formula  space group  system  method  remark  result
zinc-blende Si0.5Ge0.5(110) surface  -  6.0 Å film, hydrogen-capped  HSEsol  -  calculated lowest direct bandgap 2.156 eV
AlB2-type tantalum diboride  #191  P-on-B substitution (PB), under +0.75% of biaxial strain in the (0001) plane, 12.5% P  GGA-PBE  -  unit-cell parameter a 3.121 Å; unit-cell parameter c 3.471 Å; mean distance between the dopant and its 3 nearest neighbours 1.907 Å; change in average atomic volume 5.023 %
Nb2P2SeS  #44  -  GGA-PBE  doubtful: it includes the strain energy of another functional's geometry  ΔH_mix relative to NbPSe (Immm) and NbPS (Immm) 15.23 meV/atom
Ta3Hf2C5  #166  -  r²SCAN+SOC  -  DOS near EF (about ±0.4 eV) 0.249 states/eV per atom
GeSc2SeTe3  #44  -  GGA-PBE  -  average volume per atom 28.1 Å3/atom
ordered Cd0.5Zn0.5Se(11-20) surface  #160  8.1 Å film  PBE+D3(BJ)  doubtful: it includes the strain energy of another functional's geometry  surface energy 0.46 J m-2
WTaS2Se2  #6  -  PET-OMat-S (machine-learned potential)  doubtful: it includes the strain energy of another functional's geometry  formation energy from the elements -0.79 eV atom⁻¹
Tl3ClBr2  #187  neutral Cl vacancy (VCl), under -2.4% of biaxial strain in the (0001) plane (on the ordered crystal's own axes), 24-atom cell  GGA-PBEsol  doubtful: the moment doesn't fit the electron count, so bands are partly filled on this k-mesh  cell spin magnetic moment 0.778 Bohr magnetons; maximum site-projected spin moment 0.096 Bohr magnetons
ZnSr2TeO6  #225  -  GGA-PBEsol  -  bulk modulus B 142 GPa
L10 NiCu  P4/mmm  Pt substituting for Cu, 1 in 16  GGA-PBE  -  maximum site-projected spin moment 0.178 Bohr magnetons
NbTiC2  #166  neutral Nb vacancy (VNb), 28-atom cell  r²SCAN  -  average nearest-neighbor outward relaxation at the defect site 0.069 Å; maximum atomic displacement in the host lattice 0.077 Å
Pt2LaSi2  #129  -  GGA-PBEsol  -  formation energy from the elements -1.17 eV atom⁻¹